DFT results

## the reaction MoO2Br2* → MoO2Br* + Br* on Si-terminated Mo3Si(110) precovered with 7.4 CH3 per nm², 1.35 nm² cell
harmonic transition-state theory on rev-vdW-DF2 results
remark: this method missed its lab check on clean surfaces' barriers; the layer has a lower arrangement that the search missed; the surface itself rearranges; the layer rearranges into a higher form than its reference, and a lower one may exist; may be too fast, as any rise to the separated fragments isn't counted
log10 of the reactive sticking coefficient at 300 °C, neglecting site blocking by the layer: -9.2